Simulation summary

r2SCAN + T-matrix and Boltzmann transport gives a B interstitial (B_i) in GaAs (charge state -1, free-carrier scattering neglected, defect concentration 1 × 10²⁰ cm⁻³) (remark: this method missed its lab check on dopants that give free carriers; the defect's scattering is probably a little low) a κ_lat at 300 K with defect-induced IFC changes alone (defect mass set to zero) of 15.5 W/(m K).
r2SCAN + T-matrix and Boltzmann transport predicts that a Pt interstitial (Pt_i) in AlN (uncharged defects, concentration 1×10^20 cm^-3) (remark: this method missed its lab check) has a κ_L (⊥ c, 300 K) of 72.0 W/(m K) and a lattice thermal conductivity along the c axis at 300 K of 82.5 W/(m K).
r2SCAN + T-matrix and Boltzmann transport predicts that a K atom occupying a Si lattice site (K_Si) in 4H-SiC (P63mc) (4H, site Si_k, q = +1, 2S = 2, n_def = 1 × 10²⁰ cm⁻³, no phonon-carrier scattering, directional avg.) (remark: this method missed its lab check on dopants that give free carriers; the defect's scattering is probably a little low; leaves out scattering by the defect's spin or reorientation) has a phonon thermal conductivity k_ph at 300 K for a Casimir length of 20 nm of 23.8 W/(m K), a phonon thermal conductivity k_ph at 300 K for a Casimir length of 100 nm of 48.5 W/(m K) and a phonon thermal conductivity k_ph at 300 K for a Casimir length of 1000 nm of 79.9 W/(m K).
r2SCAN + T-matrix and Boltzmann transport predicts that interstitial P in α-Al2O3 (R-3c) (charge -1, no free-carrier scattering, 1e20 defects/cm³, averaged over directions) (remark: this method missed its lab check on dopants that give free carriers; the defect's scattering is probably a little low) has a phonon thermal conductivity k_ph at 300 K for a Casimir length of 20 nm of 9.45 W/(m K), a phonon thermal conductivity k_ph at 300 K for a Casimir length of 100 nm of 13.8 W/(m K) and a phonon thermal conductivity k_ph at 300 K for a Casimir length of 1000 nm of 19.9 W/(m K).